First-principles data

DFT-PBEsol predicts that tin-site manganese (Mn_Sn) in stannite Cu2ZnSnS4 (1/4 substitution) has a calculated gap between filled and empty levels of 0.000 eV.

DSH gives antimony-site titanium (Ti_Sb) in monoclinic RhSbO4 (space group P21/c, monoclinic) (with 25% titanium) a calculated gap between filled and empty levels of 1.071 eV, a net spin moment of the cell of 1 μB and a largest spin moment on one atom of 0.614 μB.

optB88-vdW predicts that hafnium-site scandium (Sc_Hf) (site 3 of 4) in monoclinic ordered HfS0.25Se0.75Te (space group Pm, monoclinic) (1/8 substitution) has a calculated gap between filled and empty levels of 0.000 eV.

DFT (LDA) predicts that indium-site lead (Pb_In) in trigonal InAl5P3Sb3 (space group P3m1, trigonal) (1/4 substitution) has a calculated gap between filled and empty levels of 0.000 eV.

DFT-HSE06 predicts that silicon-site phosphorus (P_Si) (site 2 of 4) in orthorhombic ordered Ge0.6Si0.4 (space group Imm2, orthorhombic) (1/20 substitution) has a calculated gap between filled and empty levels of 0.000 eV.

GW (G₀W₀@r2SCAN) predicts that a neutral hydrogen monovacancy (V_H) (site 3 of 5) in triclinic InNH5OF4 (space group P-1, triclinic) (24-atom host supercell) has a calculated gap between filled and empty levels of 5.497 eV.

revM11 predicts that Se substituting for Cl in Rb4AuI2Cl (space group P2/m) (1 in 4) has a calculated gap between filled and empty levels of 6.491 eV and a net spin moment of the cell of 1 μB.

DD-r2SCANH predicts that nitrogen-site carbon (C_N) (site 3 of 4) in orthorhombic Y3Sc4N7 (space group Immm, orthorhombic) (1/14 substitution) (remark: doubtful: a missing or small moment may come from starting with too little spin, or none) has a calculated gap between filled and empty levels of 0.000 eV, a net spin moment of the cell of 0.234 μB and a largest spin moment on one atom of 0.072 μB.

DFT-HSE06 predicts that platinum-site rhodium (Rh_Pt) in rhombohedral PtSe2 (space group R-3m, rhombohedral) (1/8 substitution) has a calculated gap between filled and empty levels of 0.000 eV.

DD-RSH-CAM predicts that chlorine-site sulfur (S_Cl) in tetragonal Ba3In2O5Cl2 (space group I4/mmm, tetragonal) (1/4 substitution) has a calculated gap between filled and empty levels of 0.000 eV, a net spin moment of the cell of 1 μB and a largest spin moment on one atom of 0.393 μB.

DD-r2SCANH predicts that cubic Rb2NaCuF6 (space group Fm-3m, cubic) has a calculated gap between filled and empty levels of 6.866 eV and a largest spin moment on one atom of 1.351 μB.

DFT-HSE06 gives silicon-site molybdenum (Mo_Si) (site 5 of 5) in 15R-SiC (space group R3m, rhombohedral) (with 5% molybdenum) a calculated gap between filled and empty levels of 0.965 eV, a net spin moment of the cell of 2 μB and a largest spin moment on one atom of 1.125 μB.

optPBE-vdW predicts that a neutral lanthanum monovacancy (V_La) in rhombohedral LaScFe2O6 (space group R3, rhombohedral) (40-atom host supercell) (remark: doubtful: the moment doesn't fit the electron count, so bands are partly filled on this k-mesh) has a calculated gap between filled and empty levels of 0.000 eV.

DFT-r2SCAN gives a neutral Hg vacancy (site 3 of 7) in Hg7SeTe6 (space group Cm) (42-atom cell) a calculated gap between filled and empty levels of 0.000 eV.

GW (G₀W₀@r2SCAN) gives triclinic Li3IrO4 (space group P-1, triclinic) a calculated gap between filled and empty levels of 2.009 eV.

DFT-PBEsol predicts that Sn4Ge3Si5 (space group P3m1) has a calculated gap between filled and empty levels of 0.000 eV.

DFT-r2SCAN predicts that barium-site yttrium (Y_Ba) in monoclinic Rb2BaO2 (space group C2/m, monoclinic) (1/7 substitution) has a calculated gap between filled and empty levels of 0.000 eV.

rVV10 predicts that Pd substituting for Ag in chalcopyrite AgGaS2 (space group I-42d) (25% Pd) has a calculated gap between filled and empty levels of 0.000 eV.

DFT-HSE06 predicts that nitrogen-site germanium (Ge_N) (site 2 of 2) in α-Mg3N2 (1/16 substitution) has a calculated gap between filled and empty levels of 0.899 eV, a net spin moment of the cell of 1 μB and a largest spin moment on one atom of 0.262 μB.

GFN1-xTB (tight binding) gives a neutral germanium self-interstitial (Ge_i) in tetragonal Ge11Si (space group P-4m2, tetragonal) (24-atom host supercell) a calculated gap between filled and empty levels of 0.000 eV.

DFT-r2SCAN predicts that nitrogen-site carbon (C_N) (4-fold site) in monoclinic NaLi2H3N2 (space group Pm, monoclinic) (1/8 substitution) has a calculated gap between filled and empty levels of 0.734 eV.

SCAN+rVV10 predicts that a neutral selenium monovacancy (V_Se) (site 4 of 4) in monoclinic NaCr5Se8 (space group C2/m, monoclinic) (28-atom host supercell) has a calculated gap between filled and empty levels of 0.000 eV.

HSE06+D3(BJ) predicts that selenium-site bromine (Br_Se) (site 3 of 5) in trigonal ordered HfSnS1.5Se2.5 (space group P3m1, trigonal) (1/15 substitution) has a calculated gap between filled and empty levels of 0.000 eV.

DFT-PBEsol predicts that the neutral copper interstitial (Cu_i) in orthorhombic Cs2ZnSi (space group Cmcm, orthorhombic) (32-atom host supercell) has a calculated gap between filled and empty levels of 0.055 eV.

DFT-r2SCAN predicts that monoclinic ordered Cd0.8Zn0.2S0.8Te0.2 (space group Cm, monoclinic) has a calculated gap between filled and empty levels of 0.131 eV.

r2SCAN+rVV10 predicts that germanium-site platinum (Pt_Ge) in rhombohedral GeBi2Te4 (space group R-3m, rhombohedral) (1/4 substitution) has a calculated gap between filled and empty levels of 0.072 eV.

DFT-HSE06 gives magnesium-site lutetium (Lu_Mg) in chalcopyrite MgSiAs2 (1/16 substitution) a calculated gap between filled and empty levels of 0.000 eV.

DFT-HSE06 predicts that Sb substituting for Te (next to 3 Cd and 1 Zn) in CdZn3Se2Te2 (space group P3m1) (25% Sb) has a calculated gap between filled and empty levels of 0.000 eV.

GFN1-xTB (tight binding) predicts that Ge3Si (space group P21/m) has a calculated gap between filled and empty levels of 0.000 eV.

optPBE-vdW predicts that monoclinic ScAg3As2O7N (space group Cm, monoclinic) (small pair separation) has a calculated gap between filled and empty levels of 0.135 eV.

DFT-HSE06 gives niobium-site ruthenium (Ru_Nb) in cubic double perovskite Sr2AlNbO6 (1/4 substitution) a calculated gap between filled and empty levels of 2.685 eV, a net spin moment of the cell of 3 μB and a largest spin moment on one atom of 2.081 μB.

DFT-PBEsol gives tin-site aluminum (Al_Sn) (site 1 of 3) in trigonal ordered Sn0.1875Ge0.6875Si0.125 (space group P3m1, trigonal) (1/9 substitution) a calculated gap between filled and empty levels of 0.000 eV.